DFT results

Crystal; Space group; Case; Method; Result; lab value
tetragonal CsO2; -; (001) biaxial strain, ε = -1%; PBEsol; lowest q = 0 optical phonon frequency ν_opt (minus sign if imaginary) 137.8 cm⁻¹; -
rhombohedral CuCo3; No. 166; -; EAM (force field); lowest q = 0 optical phonon frequency ν_opt (minus sign if imaginary) 87.67 cm⁻¹; -
orthorhombic perovskite RbNbO3; -; (001) biaxial strain, ε = -4.5%; PBEsol; "lowest q = 0 optical phonon frequency ν_opt (minus sign if imaginary) 156.7 cm⁻¹; orientationally averaged electronic relative permittivity ε_r,∞ 5.247; long-wavelength refractive index n_∞ averaged over polarisation directions 2.291"; -
Al2NP; R3m; +1.6% uniaxial strain along [1-100]; r²SCAN+D3(BJ)-ATM; lowest q = 0 optical phonon frequency ν_opt (minus sign if imaginary) 161.7 cm⁻¹; -
hexagonal MoN; No. 194; -; MACE-MPA-0 (machine-learned potential); lowest q = 0 optical phonon frequency ν_opt (minus sign if imaginary) 105.3 cm⁻¹; -
hcp Sr; -; -; CHGNet 0.3.0 (machine-learned potential); lowest q = 0 optical phonon frequency ν_opt (minus sign if imaginary) 43.64 cm⁻¹; -
tetragonal SnHfO4; No. 88; constrained to the SnGeO4 lattice; PBEsol; "lowest q = 0 optical phonon frequency ν_opt (minus sign if imaginary) -36.07 cm⁻¹; orientationally averaged electronic relative permittivity ε_r,∞ 4.919; long-wavelength refractive index n_∞ averaged over polarisation directions 2.218; double refraction (n_e − n_o) -0.029"; -
cubic PbZrO3; No. 221; -; r2SCAN; "lowest q = 0 optical phonon frequency ν_opt (minus sign if imaginary) -134.7 cm⁻¹; orientationally averaged electronic relative permittivity ε_r,∞ 6.173; long-wavelength refractive index n_∞ averaged over polarisation directions 2.485; double refraction (n_e − n_o) 0.000"; PbZrO3 (Pbam): electronic permittivity = 4.8, refractive index = 2.16 (at 589 nm, least principal value)
2H-AlP; -; (0001) plane strained biaxially by +2%, remaining dimensions unchanged; PBE; lowest q = 0 optical phonon frequency ν_opt (minus sign if imaginary) 108.3 cm⁻¹; -
CrCl3; -; two-dimensional crystal; MACE-MPA-0 (machine-learned potential); lowest q = 0 optical phonon frequency ν_opt (minus sign if imaginary) 102.7 cm⁻¹; -
orthorhombic Fe2Pt3Ni3; No. 25; -; EAM (force field); lowest q = 0 optical phonon frequency ν_opt (minus sign if imaginary) 71.23 cm⁻¹; -
RuIrSi4; P4/mmm; -; PBEsol; lowest q = 0 optical phonon frequency ν_opt (minus sign if imaginary) 85.87 cm⁻¹; -
antifluorite Mg2Sn; Fm-3m; -; PET-OMat-S (machine-learned potential); lowest q = 0 optical phonon frequency ν_opt (minus sign if imaginary) 174.5 cm⁻¹; -
orthorhombic In3P2Sb; No. 44; -; PET-OMat-S (machine-learned potential); lowest q = 0 optical phonon frequency ν_opt (minus sign if imaginary) 48.88 cm⁻¹; -
Th2Zn; I4/mcm; -; r2SCAN; lowest q = 0 optical phonon frequency ν_opt (minus sign if imaginary) 48.23 cm⁻¹; -
Cu3N; Pm-3m; -; PET-MAD-S 1.6 (machine-learned potential); lowest q = 0 optical phonon frequency ν_opt (minus sign if imaginary) 89.51 cm⁻¹; -
tetragonal PbTiO3; -; +1.5% uniaxial deformation along [110], cell otherwise fixed; PBE; "lowest q = 0 optical phonon frequency ν_opt (minus sign if imaginary) 90.42 cm⁻¹; orientationally averaged electronic relative permittivity ε_r,∞ 6.076; long-wavelength refractive index n_∞ averaged over polarisation directions 2.465"; unstrained PbTiO3 (P4mm): electronic permittivity = 6.25, refractive index = 2.6977 (at 589 nm)
trigonal LiCaGaAs2; No. 156; -; PBEsol; lowest q = 0 optical phonon frequency ν_opt (minus sign if imaginary) 82.19 cm⁻¹; -
rhombohedral InTe; No. 160; -; LDA; lowest q = 0 optical phonon frequency ν_opt (minus sign if imaginary) 34.53 cm⁻¹; -
rhombohedral ordered PbSe0.5Te0.5; No. 166; (0001) plane strained biaxially by +2%, remaining dimensions unchanged; LDA; lowest q = 0 optical phonon frequency ν_opt (minus sign if imaginary) -32.31 cm⁻¹; -
W3VGeSi7; Cm; -; PET-OMat-S (machine-learned potential); lowest q = 0 optical phonon frequency ν_opt (minus sign if imaginary) 97.73 cm⁻¹; -
cubic Cu2O; No. 224; (001) biaxial strain, ε = +0.75%; PET-OMat-S (machine-learned potential); lowest q = 0 optical phonon frequency ν_opt (minus sign if imaginary) 33.86 cm⁻¹; -
TaNb2VO10; P4mm; -; SevenNet-l3i5 (machine-learned potential); lowest q = 0 optical phonon frequency ν_opt (minus sign if imaginary) -192.6 cm⁻¹; -
infinite-layer CaCoO2; No. 123; -; MACE-MPA-0 (machine-learned potential); lowest q = 0 optical phonon frequency ν_opt (minus sign if imaginary) -55.37 cm⁻¹; -